Compound & Case & Functional & Remark & Result \\
\hline
a-Si3N4 surface bearing 4.3 NH2 groups and 4.3 NH groups per nm² & reaction N-H* + Hf(NMe2)4 → N-Hf(NMe2)3* + HNMe2 (Hf(NMe2)4 = tetrakis(dimethylamido)hafnium) at a full inhibitor layer of butanoic acid (bound by nPrCOOH + NH2* → C4H7O2* + NH3; 4.3 per nm²), surface cell area 1.16 nm² & ωB97M-V//r2SCAN+rVV10 & not checked against measurements; from a constrained structure, not a true saddle; its edge-sharing tetrahedra may be unusually reactive; one patch of a glass that a learned potential made; the slab has a lower form & transition-state energy referenced to the reactants at infinite separation 3.89 eV; reaction barrier from the adsorbed state 4.70 eV; transition-state energy difference between the inhibited and uninhibited surfaces (inhibited − uninhibited, each at its best site) 4.88 eV \\
amorphous SiO2 with 4.1 OH/nm² & reaction O-[C5H13O2Si]* + Ru(EtCp)2 → O-Ru(EtCp)* + [C5H13O2Si]EtCp (Ru(EtCp)2 = bis(ethylcyclopentadienyl)ruthenium) at a full inhibitor layer of trimethoxy(propyl)silane (bound by Si(nPr)(OMe)3 + H* → SiC5H13O2* + CH4O; 2.8 per nm²), surface cell area 1.45 nm² & HSE06-D3(BJ)//r2SCAN+rVV10 & not checked against measurements; from a constrained structure, not a true saddle; one patch of a glass that a learned potential made; the slab has a lower form & transition-state energy referenced to the reactants at infinite separation 5.39 eV; reaction barrier from the adsorbed state 6.04 eV \\
pristine Ru(0001) & reaction Ru(EtCp)2 → C14H17Ru* + H* (by C-H scission; Ru(EtCp)2 = bis(ethylcyclopentadienyl)ruthenium) at a full inhibitor layer of ethanethiol (bound by EtSH → C2H5S* + ½ H2; 6.3 per nm²), less one molecule per cell,, surface cell area 1.57 nm² & optB88-vdW//r2SCAN+rVV10 & not checked against measurements; an unconfirmed saddle & transition-state energy referenced to the reactants at infinite separation 0.58 eV; reaction barrier from the adsorbed state 1.36 eV; transition-state energy difference between the inhibited and uninhibited surfaces (inhibited − uninhibited, each at its best site) 2.26 eV \\
amorphous HfO2 with 6.7 OH/nm² & reaction O-[C6H11]* + MoO2Cl2 → O-MoOCl2(O[C6H11])* at a full inhibitor layer of 3-hexyne (bound by hexyne + H* → C6H11*; 2.5 per nm²), surface cell area 1.19 nm² & optB88-vdW//r2SCAN+rVV10 & not checked against measurements; from a constrained structure, not a true saddle; one patch of a glass that a learned potential made & transition-state energy referenced to the reactants at infinite separation 0.92 eV; reaction barrier from the adsorbed state 1.43 eV \\
pristine W(110) & reaction MoOF4 → MoF4* + O*, surface cell area 1.13 nm² & r2SCAN+rVV10 & this method missed its lab check on barriers; a higher saddle may lie on the way & transition-state energy referenced to the reactants at infinite separation -4.27 eV; largest barrier from a minimum on the path itself 0.16 eV \\
pristine Cu(111) & reaction [C5H3N]H* + RuO4 → [C5H3N]ORuO2(OH)* at a full inhibitor layer of pyridine (bound by pyridine → C5H4N* + ½ H2; 4.7 per nm²), surface cell area 1.48 nm² & rev-vdW-DF2//r2SCAN+rVV10 & not checked against measurements & transition-state energy referenced to the reactants at infinite separation -0.62 eV; reaction barrier from the adsorbed state 1.01 eV; reaction energy before product desorption, relative to the separated reactants -1.92 eV \\
amorphous Al2O3 with 7.2 OH per nm² & reaction O-H* + MoCl5 → O-MoCl4* + HCl at a full inhibitor layer of 1,3-diisopropylimidazol-2-ylidene (bound by IiPr → IiPr*; 0.9 per nm²), 1.11 nm² cell & optB88-vdW//r2SCAN+rVV10 & not checked against measurements; one patch of a glass that a learned potential made; the slab has a lower form & transition-state energy referenced to the reactants at infinite separation -1.65 eV; reaction barrier from the adsorbed state 0.55 eV; transition-state energy difference between the inhibited and uninhibited surfaces (inhibited − uninhibited, each at its best site) -0.42 eV; reaction energy before product desorption, relative to the separated reactants -2.53 eV; E(separated products) − E(separated reactants) -2.08 eV \\
bare TiN(100) slab & reaction RuO4 → RuO3* + O* at a full inhibitor layer of HCOOH (bound by HCOOH → CHO2* + ½ H2; 5.6 per nm²), surface cell area 1.78 nm² & r2SCAN+rVV10 & not checked against measurements; its electronic state is in doubt & transition-state energy referenced to the reactants at infinite separation -0.29 eV; transition-state energy difference between the inhibited and uninhibited surfaces (inhibited − uninhibited, each at its best site) 6.70 eV \\
amorphous Ta2O5 with 4.7 OH/nm² & reaction [C6H5N]H* + Hf(NMe2)4 → [C6H5N]Hf(NMe2)3* + HNMe2 (Hf(NMe2)4 = tetrakis(dimethylamido)hafnium) at a full inhibitor layer of aniline (bound by aniline + OH* → C6H6N* + H2O; 3.9 per nm²), surface cell area 1.27 nm² & r2SCAN+rVV10 & not checked against measurements; from a constrained structure, not a true saddle; one patch of a glass that a learned potential made; the slab has a lower form & transition-state energy referenced to the reactants at infinite separation 0.51 eV; reaction barrier from the adsorbed state 1.26 eV \\
pristine Mo(110) & reaction Ru(tmm)(CO)3 → Ru(tmm)(CO)3* (between the inhibitors; Ru(tmm)(CO)3 = tricarbonyl(trimethylenemethane)ruthenium) at a full inhibitor layer of bis(dimethylamino)dimethylsilane (bound by SiMe2(NMe2)2 → SiC6H17N2* + ½ H2; 2.0 per nm²), surface cell area 1.54 nm² & rev-vdW-DF2//r2SCAN+rVV10 & not checked against measurements; the inhibitors move aside, over an unknown barrier; the top may be a constrained point on the way into the layer & transition-state energy referenced to the reactants at infinite separation -0.03 eV; reaction barrier from the adsorbed state 0.35 eV \\